Computed values

Cd3SnSe3Te in Amm2 (on the lattice of Pb3SnSe3Te) was studied in r²SCAN, where its mean nearest-neighbor separation equals 2.773 angstrom and its average distance from the Cd site to its 6 nearest neighbors equals 3.142 angstrom.